Calculated properties

We ran DFT-HSE06 on a neutral boron interstitial in cubic Cu6InO8Cl (space group Fm-3m) (32-atom simulation cell) and found that its density of states within about 0.4 eV of the Fermi energy is 0.289 states/eV per atom.